Computed values

| Compound | Symmetry | System | Theory | Result |
|---|---|---|---|---|
| ordered Mg$_{0.2}$Hg$_{0.8}$S$_{0.8}$Se$_{0.2}$ | Imm2 | - | PET-MAD-S 1.6 (machine-learned potential) | bulk modulus K 53 GPa |
| C10H16N2O8Pd | P1 | at 1.5 GPa | evGW0@PBEsol | calculated E$_g$^dir 5.629 eV |
| Re3 V4 | I4/mmm | - | r2SCAN | ΔE$_f$ -0.4 eV atom⁻¹ |
| In1 O4 Sc1 Zn1 | R3m | +2% biaxial strain in the (0001) plane | r2SCAN | effective mass of electrons 0.28 m_0 |